First-principles data

PtPS [Pbcn]
functional: r2SCAN+rVV10 shifted to the HSE06 gap
n (E ∥ a, λ = 589 nm): 3.14
b-axis refractive index at 589 nm: 3.62
refractive index n$_{c}$ at 589 nm: 3.60